Simulation summary

DFT (r2SCAN) gives Rh₂TiSn in I4/mmm a calculated density of 9.96 g/cm³, an energy relative to competing phases of -40 meV per atom, a cohesive energy (E_coh) of 5.49 eV atom⁻¹ and a total DOS at the Fermi energy of 0.38 per eV per atom. DFT (r2SCAN) gives CsPb4LaF12 in C2 a calculated density of 6.74 g/cm³, an energy relative to competing phases of 20 meV per atom and a cohesive energy (E_coh) of 4.48 eV atom⁻¹. r2SCAN+rVV10 predicts that Ba₃PdO in R-3c has a calculated density of 6.05 g/cm³, an energy relative to competing phases of 53 meV per atom, a cohesive energy (E_coh) of 4.12 eV atom⁻¹ and a total DOS at the Fermi energy of 0.70 per eV per atom. DFT (r2SCAN) gives K₂ZnSiO₄ in I-4 a calculated density of 3.40 g/cm³, an energy relative to competing phases of -24 meV per atom and a cohesive energy (E_coh) of 4.74 eV atom⁻¹. DFT (r2SCAN) predicts that LuZrF₇ in P2₁2₁2 has a calculated density of 5.16 g/cm³ and a cohesive energy (E_coh) of 5.98 eV atom⁻¹. DFT (r2SCAN) predicts that CrVO4-type titanium(III) phosphate has a calculated density of 3.55 g/cm³, an energy relative to competing phases of 19 meV per atom and a cohesive energy (E_coh) of 6.02 eV atom⁻¹. r2SCAN+rVV10 predicts that WSeBr in F-43m has a calculated density of 8.66 g/cm³, an energy relative to competing phases of 61 meV per atom and a cohesive energy (E_coh) of 4.71 eV atom⁻¹. DFT (r2SCAN) predicts that Nb₈AsSe in Amm2 has a calculated density of 8.34 g/cm³, an energy relative to competing phases of 110 meV per atom, a cohesive energy (E_coh) of 5.97 eV atom⁻¹ and a total DOS at the Fermi energy of 0.47 per eV per atom. Measurements on Li2BeSiO4 (Pc) find a density of 2.688 g/cm³ (liberite). DFT (r2SCAN) gives beta-lithium beryllium silicate a calculated density of 2.72 g/cm³, an energy relative to competing phases of -36 meV per atom and a cohesive energy (E_coh) of 5.70 eV atom⁻¹. DFT (r2SCAN) predicts that BaNiC2 in Amm2 has a calculated density of 5.80 g/cm³ and a cohesive energy (E_coh) of 5.58 eV atom⁻¹. Measurements on Y2Be2SiO7 (P-421m) find a density of 4280 kg/m³. DFT (r2SCAN) gives Y2Be2SiO7 in P-421m a calculated density of 4.42 g/cm³, an energy relative to competing phases of -18 meV per atom and a cohesive energy (E_coh) of 6.81 eV atom⁻¹. As measured, TlCl3 (C2/m) has a density of 4.7 g/cm³ (298 K) and a cohesive energy of 2.23 eV per atom (heats of formation). r2SCAN+rVV10 gives thallium trichloride in P-62c a calculated density of 4.77 g/cm³, an energy relative to competing phases of 45 meV per atom and a cohesive energy (E_coh) of 2.47 eV atom⁻¹. DFT (r2SCAN) predicts that UAl₃Si in Cmmm has a calculated density of 6.41 g/cm³, an energy relative to competing phases of 40 meV per atom, a cohesive energy (E_coh) of 4.39 eV atom⁻¹ and a total DOS at the Fermi energy of 0.57 per eV per atom. r2SCAN+rVV10 predicts that rock-salt thorium monoarsenide has a calculated density of 9.48 g/cm³, an energy relative to competing phases of -220 meV per atom, a cohesive energy (E_coh) of 6.35 eV atom⁻¹ and a total DOS at the Fermi energy of 0.64 per eV per atom. DFT (r2SCAN) predicts that double perovskite Ba₂ErSbO₆ has a calculated density of 7.40 g/cm³ and an energy relative to competing phases of -118 meV per atom. DFT (r2SCAN) gives CaPd3 in Pm-3m a calculated density of 8.74 g/cm³, an energy relative to competing phases of 49 meV per atom, a cohesive energy (E_coh) of 4.12 eV atom⁻¹ and a total DOS at the Fermi energy of 0.72 per eV per atom. r2SCAN+rVV10 predicts that strontium disulfide in I4/mcm has a calculated density of 3.55 g/cm³, an energy relative to competing phases of 4 meV per atom and a cohesive energy (E_coh) of 4.35 eV atom⁻¹. DFT (r2SCAN) predicts that La₃AsS₃ in R3c has a calculated density of 5.59 g/cm³, an energy relative to competing phases of 3 meV per atom and a cohesive energy (E_coh) of 5.68 eV atom⁻¹. DFT (r2SCAN) predicts that α-MgPd₃ has a calculated density of 9.39 g/cm³, an energy relative to competing phases of -9 meV per atom, a cohesive energy (E_coh) of 3.97 eV atom⁻¹ and a total DOS at the Fermi energy of 0.94 per eV per atom. DFT (r2SCAN) gives Li₂VO₂ in P-3m1 a calculated density of 3.73 g/cm³, an energy relative to competing phases of 100 meV per atom and a cohesive energy (E_coh) of 4.77 eV atom⁻¹. r2SCAN+rVV10 gives LuBiO₄ in Cmmm a calculated density of 9.01 g/cm³, an energy relative to competing phases of 43 meV per atom and a cohesive energy (E_coh) of 5.30 eV atom⁻¹. r2SCAN+rVV10 gives KNbS₂ in P6₃/mmc a calculated density of 4.11 g/cm³, an energy relative to competing phases of -25 meV per atom and a cohesive energy (E_coh) of 4.89 eV atom⁻¹. DFT (r2SCAN) predicts that AlPaO4 in I41/a has a calculated density of 7.74 g/cm³, an energy relative to competing phases of 29 meV per atom and a cohesive energy (E_coh) of 7.13 eV atom⁻¹. DFT (r2SCAN) gives Eu₂O₂I in I4/mmm a calculated density of 6.76 g/cm³, a cohesive energy (E_coh) of 5.15 eV atom⁻¹ and a total DOS at the Fermi energy of 1.42 per eV per atom. DFT-PBE predicts that LaY₃ in Pm-3m has a calculated density of 4.99 g/cm³, a cohesive energy (E_coh) of 4.17 eV atom⁻¹ and a total DOS at the Fermi energy of 1.87 per eV per atom. DFT (r2SCAN) gives Ti2CuCd in P4/nmm a calculated density of 6.86 g/cm³, an energy relative to competing phases of 6 meV per atom, a cohesive energy (E_coh) of 3.68 eV atom⁻¹ and a total DOS at the Fermi energy of 0.49 per eV per atom. Experiment gives AlF3 (R-3c) a density of 3.1 g/cm³ (trigonal) and a cohesive energy of 2067.5 kJ/mol (298 K, standard enthalpy of atomisation). r2SCAN+rVV10 gives rhombohedral aluminium fluoride a calculated density of 3.35 g/cm³, an energy relative to competing phases of -3839 meV per atom and a cohesive energy (E_coh) of 5.51 eV atom⁻¹. DFT (r2SCAN) predicts that ordered PtBr₁.₅Cl₀.₅ in P2₁ has a calculated density of 6.58 g/cm³, an energy relative to competing phases of 20 meV per atom and a cohesive energy (E_coh) of 3.14 eV atom⁻¹. DFT (r2SCAN) predicts that wolframite-type gallium tantalate in P2/c has a calculated density of 8.22 g/cm³, an energy relative to competing phases of -15 meV per atom and a cohesive energy (E_coh) of 6.38 eV atom⁻¹. r2SCAN+rVV10 gives SrCaMgAs₂ in Cmc2₁ a calculated density of 3.82 g/cm³, an energy relative to competing phases of -24 meV per atom and a cohesive energy (E_coh) of 3.72 eV atom⁻¹. r2SCAN+rVV10 gives La₂P in Fm-3m a calculated density of 5.93 g/cm³, an energy relative to competing phases of 125 meV per atom, a cohesive energy (E_coh) of 5.09 eV atom⁻¹ and a total DOS at the Fermi energy of 0.60 per eV per atom. DFT-PBEsol gives LaThPbSb in Pmm2 a calculated density of 8.80 g/cm³ and a total DOS at the Fermi energy of 0.29 per eV per atom.